Simulation summary

compound & symmetry & system & theory & remark & result \\
\hline
Ta7W5 & Cmmm & - & r²SCAN & - & average DOS within approximately ±0.4 eV of the Fermi level 0.816 states/eV per atom \\
tetragonal Mn1 Pd9 Ta2 & I4/mmm & - & PBEsol & not the ground state & average DOS within approximately ±0.4 eV of the Fermi level 0.521 states/eV per atom; electron spin polarization in an energy window around E$_F$ 5.16 %; largest single-site spin moment (m$_{max}$) 4.190 μ_B \\
orthorhombic Mo1 Ni4 V1 & Pmmn & - & vdW-DF-cx & - & average DOS within approximately ±0.4 eV of the Fermi level 0.781 states/eV per atom \\
wurtz-kesterite Ag$_2$FeSiS$_4$ & - & AFM ↑↑↓↓ & AM05 & - & average DOS within approximately ±0.4 eV of the Fermi level 0.347 states/eV per atom; largest single-site spin moment (m$_{max}$) 3.227 μ_B; energy relative to the FM-initialized state -8.954 meV per Fe atom \\
tetragonal In11 Ti5 & P4mm & - & PBEsol & - & average DOS within approximately ±0.4 eV of the Fermi level 0.569 states/eV per atom \\
MgTl2HfTe4 & P42/mcm & - & LDA & - & average DOS within approximately ±0.4 eV of the Fermi level 0.300 states/eV per atom \\
orthorhombic Co2 Ge1 P1 Sr1 & Fmm2 & Fmm2-ordered & LDA & - & average DOS within approximately ±0.4 eV of the Fermi level 0.759 states/eV per atom \\
AgBi2F8 & C2/m & at 5 GPa & mBEEF & - & average DOS within approximately ±0.4 eV of the Fermi level 0.330 states/eV per atom \\
orthorhombic Ga1 Nb2 Sn3 & Fdd2 & - & HSE06 & - & average DOS within approximately ±0.4 eV of the Fermi level 0.382 states/eV per atom \\
trigonal Cr4 Se8 Zr1 & P-3m1 & (0001) plane strained biaxially by +1.5% & r²SCAN & - & average DOS within approximately ±0.4 eV of the Fermi level 0.298 states/eV per atom; electron spin polarization in an energy window around E$_F$ 57.12 %; largest single-site spin moment (m$_{max}$) 2.830 μ_B \\
hexagonal Sb4 Zr5 & P6$_3$/mcm & (11-20) plane strained biaxially by -3% & r²SCAN & - & average DOS within approximately ±0.4 eV of the Fermi level 0.544 states/eV per atom; half-trace of the in-plane stress tensor (compression negative) -6.336 GPa \\
orthorhombic Ge1 Zn3 & Immm & - & WC & - & average DOS within approximately ±0.4 eV of the Fermi level 0.297 states/eV per atom \\
monoclinic Au6 Sn5 & C2/c & cell parameters taken from Cu$_6$Sn$_5$ & HSE06 & - & average DOS within approximately ±0.4 eV of the Fermi level 0.247 states/eV per atom \\
monoclinic Au3 Ca2 Co1 & C2/m & - & PBEsol+SOC & - & average DOS within approximately ±0.4 eV of the Fermi level 0.876 states/eV per atom; largest single-site spin moment (m$_{max}$) 1.044 μ_B; largest magnitude of the atomic orbital moment μ$_L$ 0.119 μ_B \\
triclinic Hf5 Se8 Zr1 & P1 & under uniaxial strain of +0.5% in the [001] direction & r²SCAN & - & average DOS within approximately ±0.4 eV of the Fermi level 0.450 states/eV per atom; E$_{strained}$ − E$_{unstrained}$ 0.205 meV per atom; longitudinal stress in uniaxial tension (+) or compression (−) 0.546 GPa \\
tetragonal Cr1 Pd12 Zn3 & P4/mmm & - & PBEsol & - & average DOS within approximately ±0.4 eV of the Fermi level 0.987 states/eV per atom; electron spin polarization in an energy window around E$_F$ 13.76 %; Hill shear modulus 54.87 GPa; modulus of elasticity (Hill average) 149.8 GPa; elastic constant C$_{11}$ 226.8 GPa; elastic constant C$_{12}$ 165.8 GPa \\